Co1 Cu2 Ni3 (P-3m1) by r2SCAN → nearest neighbours (Co–Ni) 2.43 Å, nearest neighbours (Cu–Cu) 2.48 Å
Fe1 Ge1 Mg1 (P4/nmm) by r2SCAN → shear modulus 46.3 GPa, Young's modulus 118 GPa, Poisson ratio 0.27, density 5.28 g/cm³, hydrostatic bulk modulus 87.0 GPa, universal anisotropy index 0.72
C5H5Cl2Ru (C2/c) by r²SCAN with spin–orbit coupling → valence spin splitting 0.00 meV, valence spin splitting coefficient α 0.00 eV Å, conduction spin splitting 0.00 meV, conduction spin splitting coefficient α 0.00 eV Å
TiPdAl5 (P4/mmm) by r2SCAN → states at the Fermi level 0.43 per eV per atom
Ga2 Ir1 La1 Ni1 (I-4m2) by r2SCAN → states at Fermi level with spin-orbit coupling 0.64 per eV per atom
Hg1 Re1 Ti2 (P4/mmm) by r2SCAN → nearest neighbours (Ti–Re) 2.67 Å, nearest neighbours (Ti–Hg) 2.92 Å
Au1 In1 O2 (P6_3/mmc) by r2SCAN → quadrupole coupling size (O) 2.91 MHz, highest NQR line (O) 0.873 MHz
Rb1 Se3 Ti1 (P-1) by HSE06 → calculated band gap 1.41 eV
Al4 Au3 Ca2 Pt1 (P-4m2) by r2SCAN → electrons per atom (filled shells, Pt 5d) 9.2, band centre from the Fermi level (filled shells, Pt 5d) -3.62 eV, electrons per atom (filled shells, Au 5d) 9.6, band centre from the Fermi level (filled shells, Au 5d) -5.61 eV, electrons per atom (filled shells, Al 3p) 2.5, band centre from the Fermi level (filled shells, Al 3p) -3.28 eV
Ca2 Ga6 Pt1 (P-3m1) by r2SCAN → calculated band gap 0.00 eV
Mg4 Zn5 (I4/mmm) by r2SCAN → volume 17.3 Å³/atom
C17H15NO5 (P-1) by r²SCAN+rVV10 → mean Bader basin volume (C) 9.7 Å³, mean Bader basin volume (H) 6.1 Å³, mean Bader basin volume (O) 15.6 Å³, mean Bader basin volume (N) 6.9 Å³
Ni2In-type ytterbium dihydride by r2SCAN → plasma frequency 1.67 eV, rms Fermi velocity 2.94 ×10⁵ m/s, resistivity times mean free path 52.3 ×10⁻¹⁶ Ω m², lowest plasma frequency 1.38 eV, highest plasma frequency 1.80 eV, resistivity times mean free path along best axis 44.8 ×10⁻¹⁶ Ω m²
beta-copper(II) hypophosphite by r²SCAN+rVV10 → nearest neighbours (H–P) 1.40 Å, nearest neighbours (P–O) 1.52 Å, nearest neighbours (Cu–O) 1.94 Å
Au5 Ge1 Mg1 (P4/mmm) by r2SCAN → interband ε2 (3 eV) 7.7, interband ε2 (5 eV) 4.3
Ni3 Zn2 Zr1 (P-3m1) by r2SCAN → states at the Fermi level per eV per atom of its element (Zr 4d) 0.76, states at the Fermi level per eV per atom of its element (Ni 3d) 0.52, states at the Fermi level per eV per atom of its element (Zn 3d) 0.011
C7H9ClN4O4S (P-1) by r²SCAN+rVV10 → calculated least direct gap slope with log volume -0.91 eV, hydrostatic bulk modulus 16.1 GPa
Al1 Co2 Hf2 Pt2 Zn1 (P-4m2) by r2SCAN → mean Bader charge (Hf) 1.71 e, mean Bader charge (Co) -0.44 e, mean Bader charge (Pt) -2.23 e, mean Bader charge (Zn) 0.23 e, mean Bader charge (Al) 1.69 e
K3Ti2NbO8 (P-3m1) by r²SCAN shifted to the HSE06 gap → onset of direct absorption at 1 per μm 4.28 eV, calculated onset above band gap 0.18 eV, onset of direct absorption at 10 per μm 4.88 eV, direct absorption at 589 nm 0.00 per μm, efficiency of an ideal solar cell 0.5 μm thick by direct absorption 0.0 %
Ni1 Sb1 Sr1 (P6_3/mmc) by r²SCAN+rVV10 → mean Bader charge (Sr) 1.40 e, mean Bader charge (Ni) -0.49 e, mean Bader charge (Sb) -0.91 e
Br6 Cu1 Pd1 (C2/m) by r²SCAN+rVV10 → distance to the next valence band of its spin 0.00 eV
C1 La4 O3 (P2/c) by r2SCAN → interband ε2 (0.5 eV) 8.3, interband ε2 (0.75 eV) 3.1, interband ε2 (1 eV) 1.6, interband ε2 (1.25 eV) 0.93, interband ε2 (1.5 eV) 1.4, interband ε2 (2 eV) 3.6
As1 Ge3 La2 Ni4 (P4mm) by r2SCAN → interband ε2 (0.5 eV) 45, interband ε2 (0.75 eV) 25, interband ε2 (1 eV) 15, interband ε2 (1.25 eV) 9.7, interband ε2 (1.5 eV) 12, interband ε2 (2 eV) 14
Ag1 Cl6 Mg1 V1 (P-31c) by r²SCAN+U → formation energy -1.51 eV/atom